Computed values

1. hexagonal InTe (P63/mmc, no. 194), with the lattice vectors of InSe: vdW-DF-cx softest optical mode frequency at q = 0 (negative if unstable) 19.29 cm^-1
2. tetragonal ordered CdS0.8Se0.2 (I4/mmm, no. 139): PET-OMat-S (machine-learned potential) average volume per atom 21 Å3/atom